{"compound": "Co4Hf2Si3Ge", "space_group": "Amm2", "method": "DFT-PBEsol", "theoretical VBM–CBM gap [eV]": 0.0}
{"compound": "CaPtO3", "space_group": "Cmcm", "system": "+1.5% shear strain between [100] and [010]", "method": "DFT (r2SCAN)", "nearest-neighbor distance averaged over all atoms [Å]": 2.084, "shortest O–X distance (X in the first shell) [Å]": 2.019, "longest O bond length in the first coordination shell [Å]": 2.058}
{"compound": "Hg3PbSSe3", "space_group": "P3m1, #156", "system": "ε_biax = -1.5% in the (0001) plane", "method": "DFT-PBEsol", "theoretical VBM–CBM gap [eV]": 0.0}
{"compound": "monoclinic digallium trisulfide", "system": "+3.38% shear deformation between [001] and [010]", "method": "hybrid DFT (HSE06)", "electron effective mass [m_0]": 0.28}
{"compound": "YKSiSe2S2", "space_group": "P21, #4", "method": "DFT-PBEsol", "formation energy from the elements [eV/atom]": -1.3}
{"compound": "SrBa2Br6", "space_group": "P-62m, #189", "method": "hybrid DFT (HSE06)", "theoretical direct gap Eg,dir [eV]": 4.839, "G_VRH [GPa]": 12.75, "Hill-averaged Young's modulus [GPa]": 33.55, "c11 [GPa]": 47.86, "c12 [GPa]": 27.02, "c13 [GPa]": 20.80}
{"compound": "face-centered cubic platinum", "system": "uniaxially strained by -3.6% along [001], zero transverse strain", "method": "BLYP", "density of states within about 0.2 eV of the Fermi energy [states/eV per atom]": 1.935, "Fermi-surface average of vF [10⁵ m/s]": 3.915, "strain energy per atom [meV/atom]": 18.41, "longitudinal stress in uniaxial tension (+) or compression (−) [GPa]": -9.715}
{"compound": "C16H10ZnN4S4", "space_group": "C2", "system": "+2% biaxial strain in the (010) plane, other dimensions held", "method": "HSE06+D3(BJ)", "theoretical VBM–CBM gap [eV]": 3.6}
{"compound": "ordered HfSn0.5Ge0.5O4", "space_group": "I-4m2, #119", "system": "+2.25% shear deformation between [110] and [001]", "method": "DFT-PBEsol", "remark": "doubtful", "hole conductivity effective mass (directional harmonic mean) [m_0]": 1.611}
{"compound": "Li4Au", "space_group": "I4/m, #87", "method": "DFT (LDA)", "volume per atom [A^3/atom]": 14}
{"compound": "Al8NiCoRh6", "space_group": "I4/mmm, #139", "system": "ε_biax = +3% in the (001) plane", "method": "DFT-PBEsol", "density of states within about 0.4 eV of the Fermi energy [states/eV per atom]": 0.396, "strain energy per atom [meV/atom]": 24.37, "average in-plane stress (tensile positive) [GPa]": 9.974}
{"compound": "NiCo4", "space_group": "Immm, #71", "method": "EAM (force field)", "volume per atom [A^3/atom]": 12}
{"compound": "Pd3Au", "space_group": "Cmmm", "method": "PBEsol+DMFT", "theoretical VBM–CBM gap [eV]": 0.0}
{"compound": "tetragonal CaTiO3", "space_group": "I4/mcm", "system": "-2.25% uniaxial strain along [001]", "method": "hybrid DFT (HSE06)", "theoretical VBM–CBM gap [eV]": 3.8, "expt.": "unstrained CaTiO3 (Pnma): band gap 3.6 eV (approximate)"}
{"compound": "D022 InPd3", "method": "SOGGA", "c13 [GPa]": 168.5, "c33 [GPa]": 212.7, "c44 [GPa]": 94.55, "Poisson's ratio νH in the Hill approximation": 0.359, "vL (polycrystal) [km/s]": 4.689, "polycrystalline transverse sound velocity [km/s]": 2.201}
{"compound": "Al4Cu2Rh", "space_group": "Cmmm, #65", "system": "ε_biax = +2% in the (001) plane", "method": "DFT (LDA)", "density of states within about 0.2 eV of the Fermi energy [states/eV per atom]": 0.243}
{"compound": "Mg2Pb5Se2Te5", "space_group": "R3m, #160", "system": "ε_biax = +1.5% in the (0001) plane", "method": "DFT-PBEsol", "strain energy per atom [meV/atom]": 2.741, "average in-plane stress (tensile positive) [GPa]": 0.982}
{"compound": "Ge2Sn3C3", "space_group": "Pm, #6", "system": "uniaxially strained by +1.5% along [100], zero transverse strain", "method": "DFT (r2SCAN)", "density of states within about 0.2 eV of the Fermi energy [states/eV per atom]": 0.048, "strain energy per atom [meV/atom]": 1.999, "longitudinal stress in uniaxial tension (+) or compression (−) [GPa]": 2.500}
{"compound": "RhNi5MnTa", "space_group": "Pmmm, #47", "method": "DFT-PBEsol", "volume per atom [A^3/atom]": 12}
{"compound": "PdPbSe2O6", "space_group": "C2/c, #15", "method": "SevenNet-l3i5 (machine-learned potential)", "frequency of the lowest Γ-point optical mode (negative values denote imaginary frequencies) [cm⁻¹]": 25.50}
{"compound": "ZnCd2PbSe4", "space_group": "P1, #1", "system": "P1 atomic arrangement with 58% mixed pairs", "method": "DFT (r2SCAN)", "electron effective mass [m_0]": 0.41}
{"compound": "CaK2H4", "space_group": "I4/mmm, #139", "method": "DFT (r2SCAN)", "remark": "doubtful", "hole conductivity effective mass (directional harmonic mean) [m_0]": 2.614}
{"compound": "AlFeU", "space_group": "P-62m, #189", "method": "PBEsol+SOC", "remark": "doubtful", "total magnetic moment per atom [μB/atom]": 0.1}
{"compound": "BaSiP2O8", "space_group": "C2/m, #12", "method": "DD-r2SCANH", "theoretical VBM–CBM gap [eV]": 9.4}
{"compound": "TiTa2SiC4", "space_group": "P3m1, #156", "system": "P3m1 atomic arrangement with 20% mixed pairs", "method": "HSEsol", "remark": "doubtful: it includes the strain energy of another functional's geometry", "ΔE relative to the P3m1 ordered structure (40% unlike pairs) [meV/atom]": -13.88}
{"compound": "phosphorus(III) fluoride", "space_group": "Ama2, #40", "method": "HSE06+D3", "remark": "doubtful: two programs disagree under rev-vdW-DF2", "volume per atom [A^3/atom]": 18}
{"compound": "Be3SeTe2", "space_group": "Cc", "method": "DFT (r2SCAN)", "remark": "doubtful", "electron effective mass [m_0]": 0.35}
{"compound": "FeLuSr2O6", "space_group": "Fm-3m, #225", "system": "ε_biax = +2% in the (001) plane", "method": "MACE-MPA-0 (machine-learned potential)", "remark": "not the ground state", "volume per atom [A^3/atom]": 14}
{"compound": "FeYB", "space_group": "P4/nmm, #129", "system": "ε_biax = +1% in the (001) plane", "method": "PBEsol+SOC", "total magnetic moment per atom [μB/atom]": 0.2}
{"compound": "Sr3Sb2O8", "space_group": "R-3m, #166", "system": "ε_biax = +2% in the (0001) plane", "method": "evGW@r2SCAN", "theoretical direct gap Eg,dir [eV]": 5.715}
{"compound": "ordered Cd0.6Zn0.4S", "space_group": "I-4m2, #119", "method": "PET-OMAD-S (machine-learned potential)", "volume per atom [A^3/atom]": 22}
{"compound": "ZnPbSn4N2", "space_group": "P-6m2", "method": "DFT (r2SCAN)", "density of states within about 0.2 eV of the Fermi energy [states/eV per atom]": 0.289}